| Formula | Symmetry | System | Functional | Remark | ⁶³Cu isotropic hyperfine constant [MHz] |
|---|---|---|---|---|---|
| α-quartz O₂Si | - | (C_{O}–Cuᵢ) defect complex, charge +2, spin 1/2, about C1 symmetry, nucleus: Cu with 2 O at 1.86 to 1.89 Å and 1 C at 2.11 Å, part of the defect, 2.11 Å from the atom with the most spin | PBEsol on HSE06 geometries | transition-metal guests' couplings missed their lab check; may be spin-contaminated; much of the isotropic part may be the PAW potential's error; the orbital term is left out, and may be large | -10.3 |
| 3C-CSi | F-43m, cubic | point defect Cu_{Si}, 3C polytype, charge -2, spin 1/2, about C1 symmetry, nucleus: Cu with 4 C at 2.01 to 2.04 Å, part of the defect and with the most spin | DD-PBE0 on HSE06 geometries | transition-metal guests' couplings missed their lab check; much of the isotropic part may be the PAW potential's error; the orbital term is left out, and may be large | -129 |